First-principles data

At the PBEsol level, In_Zn in CdZnGeO4 in Imma, orthorhombic (substitution level 1/4) shows a theoretical max. energy gap near EF of 0.456 eV and a theoretical E_gap (HOMO-LUMO) of 0.000 eV.

According to r2SCAN, a neutral Ga interstitial in Sr2AgGa3Ge4 in P-4m2 (30-atom cell) has a density of states within about 0.4 eV of the Fermi energy of 0.266 states/eV per atom.

According to PBEsol, a (110)-oriented surface of ScAu2Zn in Fm-3m, cubic (4.6 Å thick film) has a density of states within about 0.2 eV of the Fermi energy of 0.622 states/eV per atom.

At the HSE06+D3 level, Sn4GeSe10 in C2/m shows a volume of 26.0 Å3/atom.

According to HSE12, SrCdAsI in R-3m has a theoretical direct band gap of 1.684 eV and a harmonic average of the effective mass of holes over crystal directions of 0.340 mₑ.

According to r2SCAN, a (101)-oriented surface of Sc3PdGa2 in P4/mmm, tetragonal (9.4 Å thick film) has a mean nearest-neighbor separation of 2.751 Å, an extent of the slab's atomic coordinates along the surface normal of 8.324 Å and a shortest nearest-neighbor distance of 2.592 Å.

According to r2SCAN, a (100)-oriented surface of IrGeSe in P2_1, monoclinic (11.2 Å thick film) has a mean nearest-neighbor separation of 2.408 Å, an extent of the slab's atomic coordinates along the surface normal of 9.679 Å and a shortest nearest-neighbor distance of 2.330 Å.

According to r2SCAN, the (010) surface of Ir6Zn5Ge in Cmmm (12.7 Å film) has a mean nearest-neighbor separation of 2.557 Å, an extent of the slab's atomic coordinates along the surface normal of 11.07 Å and a shortest nearest-neighbor distance of 2.499 Å.

At the HISS+SOC level, a (100)-oriented surface of InGaTe3 in C2, monoclinic (12.8 Å thick film) shows a theoretical band-gap energy of 0.90 eV.

At the PBEsol level, the (100) surface of Sr2ZnSb2 in Cmc21 (4.6 Å film) shows a CBM depth below vacuum of 1.74 eV.

According to PBEsol, Cl_N (next to 2 Hf and 4 Sc) in Sc5Hf3N8 in R-3m, rhombohedral (substitution level 1/16) has a density of states within about 0.4 eV of the Fermi energy of 0.236 states/eV per atom.

According to LDA, I substituting for Se (2-fold site) in a sheet of SbGaSe2Te (1 in 8) (remark: doubtful) has an E_vac − EF of 5.24 eV.